Computed values

formula, symmetry, case, method, remark, energy of formation [eV]
Na₂HOBr, P2₁/m, "neutral Na-site vacancy (4-fold site), relative to the pure elements, supercell of 30 atoms", SevenNet-l3i5 (machine-learned potential), -, 3.12
ordered Sn₀.₄Si₀.₆, Cm, "neutral Sn-site vacancy (site 1 of 4), supercell size: 30 atoms, chemical potential limit: Si-rich", r²SCAN, doubtful: a label or description may not fit the structure that was computed, 1.50
Cu₂Pd, I4/mmm, "neutral Cu-site vacancy, supercell size: 27 atoms, chemical potential limit: Pd-rich", optPBE-vdW, doubtful: it includes the strain energy of another functional's geometry, 0.58
RaGa2SiSe6, P1, "neutral Se vacancy (site 5 of 6), 30-atom cell, from the pure elements", PET-MAD-S 1.6+D3(BJ) (machine-learned potential), -, 2.26
LaBaNO, Pmc2₁, "neutral La-site vacancy, relative to the pure elements, supercell of 32 atoms", r²SCAN, -, 7.37
Ga4BAs4Sb, R3m, "neutral Sb-on-As antisite (site 3 of 4), 40-atom cell, from the pure elements", LDA, doubtful: it includes the strain energy of another functional's geometry, 0.54
MoTa₃C₂, P3m1, "neutral Mo-site vacancy, relative to the pure elements, supercell of 24 atoms", SevenNet-0 (machine-learned potential), -, 2.95
NiV₈, I4/mmm, "neutral vanadium-site vacancy (8-fold site), supercell size: 27 atoms, chemical potential limit: V-rich", HSE06, doubtful: it includes the strain energy of another functional's geometry, 2.93
ZnCaGe, P31m, "neutral Ca on the Ge site (3-fold site), relative to the pure elements, supercell of 27 atoms", PET-OMAD-S (machine-learned potential), -, 3.77
YIrZn4, F-43m, "neutral Zn-on-Ir antisite, 24-atom cell, from the pure elements", HSE06, doubtful: it includes the strain energy of another functional's geometry, 3.20
Ga6As5Sb, Pm, "neutral Cu interstitial, 48-atom cell, from the pure elements", r²SCAN, doubtful, 1.92
Ir₇V, Fm3̄m, "neutral vanadium-site vacancy, supercell size: 32 atoms, chemical potential limit: Ir-rich", PBEsol, doubtful, 1.35
Sr5Tl3, Fmmm, "neutral Sr vacancy (site 1 of 3), 32-atom cell, Tl-rich", PET-MAD-S 1.6 (machine-learned potential), -, 0.74
MgCo2BiO6, R3, "neutral Co vacancy (site 1 of 2), 40-atom cell, from the pure elements", MS-PBEl, doubtful: it includes the strain energy of another functional's geometry, 3.02
Ni₃PdPtFe₃, P4mm, "neutral Ni on the Fe site (next to 4 Fe, 4 Ni and 4 Pd), relative to the pure elements, supercell of 32 atoms", PET-OMat-S (machine-learned potential), -, 0.04
ordered ZrSb₀.₅As₀.₂₅P₀.₂₅, P3̄m1, "neutral Sb-site vacancy, relative to the pure elements, supercell of 32 atoms", PBEsol, -, 3.51
Ca2Pd3Bi, R-3m, "neutral Pd-on-Bi antisite, 24-atom cell, from the pure elements", r²SCAN+rVV10, doubtful, -0.30
Bi₂GaHf₆, P6̄2m, "neutral O interstitial, relative to the pure elements, supercell of 27 atoms", PBEsol, -, -4.02
Lu₅Ge₃O, P6₃/mcm, "neutral O-site vacancy, relative to the pure elements, supercell of 36 atoms", HSE06, doubtful: it includes the strain energy of another functional's geometry, 5.75
Tl₂CaBr₄, P1̄, "neutral Br-site vacancy (2-fold site), relative to the pure elements, supercell of 35 atoms", r²SCAN, doubtful: it includes the strain energy of another functional's geometry, 3.96
Zn₃AuSr₄, Pmm2, "neutral Zn-site vacancy (site 3 of 3), relative to the pure elements, supercell of 32 atoms", PET-OMat-S (machine-learned potential), -, 0.69
AlPd₄Mg₃, I4/mmm, "neutral Mg-site vacancy (14-fold site), relative to the pure elements, supercell of 32 atoms", PBEsol, -, 2.22
Pb8Se3Te5, P-4m2, "neutral Se vacancy (site 1 of 2), 32-atom cell, from the pure elements", PET-OMat-S (machine-learned potential), -, 2.25
Sn₂Se₃, R3̄m, "neutral Sn-site vacancy, supercell size: 35 atoms, chemical potential limit: Sn-rich", GAM, doubtful: it includes the strain energy of another functional's geometry, 0.24